DFT results

GGA-PBE predicts that tetragonal YBaCuFeO5 in #99 (remark: doubtful) has a density of states within about 0.4 eV of the Fermi level of 0.243 states/eV per atom and a spin polarisation near the Fermi level of -15.14 %.

GGA-PBEsol predicts that orthorhombic TiHfZrNbO8 in #47 (remark: doubtful: the cell and its end members may not have kept one structure) has an energy of mixing from TiHf2NbO8 and TiZr2NbO8 in the Pmmm structure of -0.524 meV/atom.